Calculated properties

Crystal; System; Functional; Remark; Result
Si(100)-(2×1) with two H per dimer, one on each dimer atom; reaction Si-H* + Mo(NtBu)2(NMe2)2 → Si-Mo(NtBu)2(NMe2)* + HNMe2 (Mo(NtBu)2(NMe2)2 = bis(tert-butylimido)bis(dimethylamido)molybdenum), supercell area of 2.36 nm²; r²SCAN+rVV10; -; "lower limit on the imaginary-mode wavenumber at the TS 941 1/cm; ZPE correction to ETS (reference: separated reactants) 0.00 eV"
bare Si0.5Ge0.5(100), with buckled dimers (p(2×2)); reaction Si3H8 → SiH2(SiH3)* + SiH3*, 1.22 nm² cell; r²SCAN+rVV10; "an unconfirmed saddle; one random arrangement of the alloy"; lower limit on the imaginary-mode wavenumber at the TS 114 1/cm
amorphous MoO3 with 4.1 OH per nm² (a model of molybdenum's native oxide), carrying the product of O-H* + MoO2(acac)2 → O-MoO2(acac)* + Hacac; reaction MoO2(acac)* + H2 → MoHO(OH)(acac)*, 1.46 nm² cell; r²SCAN+rVV10; "one patch of a glass that a learned potential made; the precursor's own reaction is doubtful"; lower limit on the imaginary-mode wavenumber at the TS 1511 1/cm
Co(0001), with a full layer of H in fcc hollows; reaction Ru(EtCp)2 → Ru(EtCp)* + EtCp* (Ru(EtCp)2 = bis(ethylcyclopentadienyl)ruthenium), 0.84 nm² cell; r²SCAN+rVV10; an unconfirmed saddle; lower limit on the imaginary-mode wavenumber at the TS 24 1/cm